Computed values

Ti2AlN(0001) deposited on Nd2O2Se(0001); r2SCAN+rVV10 with HSE06 band edges (remark: this method failed a lab check: a barrier's change between two metals on one substrate; 4f levels left out); n-SBH: 0.363 eV; p-SBH: 2.62 eV
Cu(111) deposited on TlAgTe(001); r2SCAN+rVV10 with HSE06 band edges (remark: this method failed a lab check: a barrier's change between two metals on one substrate); n-SBH: 0.715 eV; p-SBH: 0.164 eV
Zr3GeN in No. 63; DFT (r2SCAN); bulk modulus K: 166 GPa
LaPd3(111)/B6P(0001) interface; r2SCAN+rVV10 (remark: this method failed a lab check: work of separation); work of separation per unit area: 3.13 J/m2
Co2B(101)/LiO(10-10) interface; r2SCAN+rVV10 (remark: this method failed a lab check: work of separation); work of separation per unit area: 2.59 J/m2
TiN(100)/MnGa(001) interface; r2SCAN+rVV10; work of separation per unit area: 2.08 J/m2; minimum distance across the interface d_min: 1.97 Å
cubic BN(110)/SrAl4O7(001); r2SCAN+rVV10 with HSE06 band edges; valence band step from SrAl4O7 to BN: 2.08 eV; conduction band step from SrAl4O7 to BN: 2.28 eV
R-3m Pt3Te4(0001) on P-62m SrAs(10-10); r2SCAN+rVV10; minimum distance across the interface d_min: 2.78 Å; interfacial dipole energy: 2.00 eV